formula  functional  valence band offset of the film with respect to the substrate [eV]  conduction band offset of the film with respect to the substrate [eV]
C2/m In2Ge2O7(010) on C2/m Y2Si2O7(010), fit 2  r2SCAN+rVV10 with HSE06 band edges  -0.426  -3.17
Ibam Ba2ZnBi2(110) on R3m Sb2TeSe2(0001)  r2SCAN+rVV10 with HSE06 band edges  1.44  0.964
cubic CdSe (110) on cubic Mg$_2$Ge (110)  r2SCAN+rVV10 with HSE06 band edges  -1.62  -0.653
cubic RbBr (110) on hexagonal MoTe$_2$ (0001)  r2SCAN+rVV10 with HSE06 band edges  -1.66  2.49
Fm-3m PbS(110) on Fm-3m Cs2PbCl6(110)  r2SCAN+rVV10 with HSE06 band edges  2.40  0.417
cubic CdSe (110) on tetragonal Ba$_2$OTe (001), lattice match 2  r2SCAN+rVV10 with HSE06 band edges  -0.0292  -1.05
orthorhombic MoO$_3$ (100) on tetragonal AlInP$_2$ (100) [zincblende (110)]  r2SCAN+rVV10 with HSE06 band edges  -2.63  -1.61
rock-salt NiO (100) on cubic RbGeI$_3$ (100)  r2SCAN+rVV10 with HSE06 band edges  -2.69  1.58
β-SiB$_3$ (110) on cubic GaAs (110)  r2SCAN+rVV10 with HSE06 band edges  -0.600  0.284
rhombohedral Th$_3$N$_4$ (0001) on tetragonal AlInP$_2$ (100) [zincblende (110)]  r2SCAN+rVV10 with HSE06 band edges  -0.442  -0.394
cubic BaSnO$_3$ (100) on cubic CdS (100), lattice match 2  r2SCAN+rVV10 with HSE06 band edges  -1.00  -0.527
P63/mmc BaAgP(10-10) on Fd-3m Si(100), fit 2  r2SCAN+rVV10 with HSE06 band edges  0.357  -0.0234
cubic Rb$_2$O (110) on cubic Ca$_3$SnO (110)  r2SCAN+rVV10 with HSE06 band edges  -3.12  -0.610
P4/nmm SnO(001) on Amm2 BaTiO3(010)  r2SCAN+rVV10 with HSE06 band edges  2.92  -0.350
F-43m ZnTe(100) on Immm Na2PtO2(001)  r2SCAN+rVV10 with HSE06 band edges  0.178  -0.977
cubic RbHgF$_3$ (100) on cubic MgS (100)  r2SCAN+rVV10 with HSE06 band edges  -1.14  -2.75